With HSE, we obtain for V_O defect in the interface region of Al2O3 on In0.5Ga0.5As(110) (4.2 Å into the amorphous Al2O3 from interface 2, the lower (110) face of In0.5Ga0.5As against Al2O3, at a site bonded to 3 Al) (remark: one site in one model; this method missed its lab check) an isotropic Al-27 hyperfine coupling of the atom with the most spin (charge state +1) of 453.0 MHz.